PBEsol gives a lone Mn adatom on biaxially stretched graphene (3% tensile strain) (remark: the same calculation in r2SCAN+rVV10 missed its lab check on metal adatoms; a closer site of lower spin may have been missed) an E_ads (vs. isolated atom, negative = bound) of -0.697 eV.
r2SCAN+rVV10 gives a single W adatom on Cu(100) with Ru in a quarter of its top layer (remark: this method missed its lab check on metal adatoms; the adatom is metastable, as it's lower once it enters or rearranges the surface; the slab's magnetism may be an artefact; the added element's arrangement is assumed) an E_ads (vs. isolated atom, negative = bound) of -5.502 eV.
r2SCAN+rVV10 gives Re_1 on W(100) (remark: this method missed its lab check on metal adatoms; the program warned about an electronic state; the slab's magnetism may be an artefact) an E_ads (vs. isolated atom, negative = bound) of -7.667 eV.
HSE06+D3(BJ)//r2SCAN+rVV10 gives an isolated Bi adatom on Cl-covered Si(111) (Cl bound 1:1 to the top-layer Si atoms) (remark: the same calculation in r2SCAN+rVV10 missed its lab check on metal adatoms; the adatom is metastable, as it's lower once it enters or rearranges the surface) an E_ads (vs. isolated atom, negative = bound) of -0.242 eV.
r2SCAN+rVV10 predicts that an individual Pb atom on an uncovered RuAl(110) substrate (remark: this method missed its lab check on metal adatoms; the program warned about an electronic state; the slab's magnetism may be an artefact) has an E_ads (vs. isolated atom, negative = bound) of -4.184 eV.
HSE06+D3(BJ)//r2SCAN+rVV10 predicts that an isolated rhenium adatom on the clean (0001) face of alpha-phase Al2O3 (remark: the same calculation in r2SCAN+rVV10 missed its lab check on metal adatoms) has an E_ads (vs. isolated atom, negative = bound) of -1.561 eV.
rev-vdW-DF2 predicts that a single Au adatom on monolayer WS2 (remark: the same calculation in r2SCAN+rVV10 missed its lab check on metal adatoms) has an E_ads (vs. isolated atom, negative = bound) of -0.825 eV.
RPBE predicts that a single Cr adatom on Os(0001) (remark: the same calculation in r2SCAN+rVV10 missed its lab check on metal adatoms; functionals disagree on its spin) has an E_ads (vs. isolated atom, negative = bound) of -3.071 eV.
PBEsol predicts that an adsorbed Ta monomer on Pt(111) stretched biaxially by 1.5% (remark: the same calculation in r2SCAN+rVV10 missed its lab check on metal adatoms) has an E_ads (vs. isolated atom, negative = bound) of -9.002 eV.
r2SCAN+rVV10 gives an isolated Al adatom on Au(111) under 1.5% biaxial compressive strain (remark: this method missed its lab check on metal adatoms) an E_ads (vs. isolated atom, negative = bound) of -3.564 eV.
r2SCAN+rVV10 gives an adsorbed W monomer on Ir(111) stretched biaxially by 3% (remark: this method missed its lab check on metal adatoms; the program warned about an electronic state) an E_ads (vs. isolated atom, negative = bound) of -7.288 eV.
r2SCAN+rVV10 predicts that one Ga atom adsorbed on a monolayer of h-BN (remark: this method missed its lab check on metal adatoms) has an E_ads (vs. isolated atom, negative = bound) of -0.323 eV.